First-principles data

compound  space group  system  method  result
TaN  P-6m2  WC structure, uniaxial tensile stress along [0001] superimposed on a constant 4 GPa hydrostatic pressure, stress and strain measured from the pressurized state  r²SCAN  strain enthalpy at 1% tensile strain 2.7 meV atom⁻¹; strain enthalpy at 2.5% tensile strain 16.5 meV atom⁻¹; strain enthalpy at 5% tensile strain 63.4 meV atom⁻¹; strain enthalpy at 7.5% tensile strain 137.2 meV atom⁻¹; strain enthalpy at 10% tensile strain 234.8 meV atom⁻¹; strain enthalpy at 12.5% tensile strain 353.4 meV atom⁻¹
Si  Fd-3m  under a constant hydrostatic pressure of 8 GPa, in tension along [100], other stresses relaxed, stress and strain counted from the hydrostatic state  r²SCAN  strain enthalpy at 1% tensile strain 0.8 meV atom⁻¹; strain enthalpy at 2.5% tensile strain 5.3 meV atom⁻¹; strain enthalpy at 5% tensile strain 21.3 meV atom⁻¹; strain enthalpy at 7.5% tensile strain 48.5 meV atom⁻¹; strain enthalpy at 10% tensile strain 86.8 meV atom⁻¹; strain enthalpy at 12.5% tensile strain 136.3 meV atom⁻¹
Ta  Im-3m  uniaxial tension along [100] superimposed on a constant hydrostatic pressure of 4 GPa, other stress components relaxed, stress and strain relative to the hydrostatic state  r²SCAN  strain enthalpy at 15% tensile strain 138.5 meV atom⁻¹; strain enthalpy at 16.5% tensile strain 159.9 meV atom⁻¹; strain enthalpy at 17.5% tensile strain 174.9 meV atom⁻¹; strain enthalpy at 18.1% tensile strain 183.6 meV atom⁻¹; strain enthalpy at 18.8% tensile strain 192.2 meV atom⁻¹; strain enthalpy at 20% tensile strain 208.4 meV atom⁻¹
Ge  Fd-3m  under a constant hydrostatic tension of 2 GPa, in tension along [100], other stresses relaxed, stress and strain counted from the hydrostatic state  r²SCAN  strain enthalpy at 1% tensile strain 0.7 meV atom⁻¹; strain enthalpy at 2.5% tensile strain 4.5 meV atom⁻¹; strain enthalpy at 5% tensile strain 18.1 meV atom⁻¹; strain enthalpy at 7.5% tensile strain 40.0 meV atom⁻¹; strain enthalpy at 10% tensile strain 69.8 meV atom⁻¹; strain enthalpy at 12.5% tensile strain 106.5 meV atom⁻¹